DFT results

V_O + 2 H near the a-HfO₂/a-InGa₃Zn₂O₈ interface, 0.2 Å from interface 1 on the amorphous HfO₂ side | r2SCAN (remark: one site in one model; shallow levels aren't counted; the passivant doesn't stay bonded at the defect) | thermodynamically stable charge state for all Fermi levels in the gap of amorphous InGa₃Zn₂O₈: 4 e
Hf_Ga + H near the interface of amorphous Al₂O₃ on amorphous InGa₃Zn₂O₈, 2.2 Å from interface 1 on the amorphous InGa₃Zn₂O₈ side | HISS (remark: one site in one model; shallow levels aren't counted) | thermodynamically stable charge state for all Fermi levels in the gap of amorphous InGa₃Zn₂O₈: 2 e